Computed values

A zirconium substitutional on aluminum (Zr_Al) in cubic AlAs (in the q = +1 charge state) was studied in DFT-r2SCAN, where its direction-independent on-site spring constant k of zirconium equals 13.1 eV/Å².
Within r2SCAN-D4/SMD//B3LYP-D4, the wet-etch step in which aqueous OH⁻ breaks the Ge-H bond of SiGe (modeled as the cluster GeH(SiH₃)(OH)-H) (associative pathway, 3 additional explicit waters, etchant concentration 1 mol/L) (remark: this method missed its lab check; the change with temperature is unreliable; rough, as its top isn't a saddle; ωB97M-V's barriers for Ge and SiGe are far above those from measured etch rates) is found to have a log10 of the per-bond transition state theory rate in s⁻¹ at 80 °C in 1 M etchant of -2.6.
Within a collision-limit estimate on ωB97M(2)//PBE0-D3(BJ), the gas-phase reaction HfEt → Hf + Et (remark: not checked against measurements; spin-orbit coupling is treated only roughly) is found to have a log₁₀ of the upper-bound high-pressure-limit rate coefficient in s⁻¹ at 200 °C of -9.4, a log₁₀ of the upper-bound high-pressure-limit rate coefficient in s⁻¹ at 300 °C of -4.9 and a log₁₀ of the upper-bound high-pressure-limit rate coefficient in s⁻¹ at 400 °C of -1.8.
An O atom (bonded to 1 In, 1 Ga and 2 Zn; to 1 In, 1 Ga and 1 Zn without the defect; 3.80 Å from the defect) at an O vacancy (charge 0; the missing O was bonded to 1 In and 2 Ga; nearest metals Ga at 1.7 Å, In at 1.9 Å, Ga at 2.4 Å, In at 3.3 Å and Ga at 3.4 Å) in a-InGaZnO₄ (cooling rate 3 K/ps) was studied in DFT-r2SCAN (remark: not checked against measurements; a learned potential made the glass; with the core hole its sign may differ), where its initial-state O 1s core-level binding energy shift relative to the O average in the defect-free film equals 0.03 eV and its initial-state contribution to the O 1s binding energy shift, referenced to the same atom with no defect present equals 0.05 eV.